- Fe14CoNi intermetallic (I4/mmm): PBEsol net magnetization 2.2 Bohr magnetons per atom
- VCdI4 (vanadium cadmium iodide) (C2/m): TASK net magnetization 0.5 Bohr magnetons per atom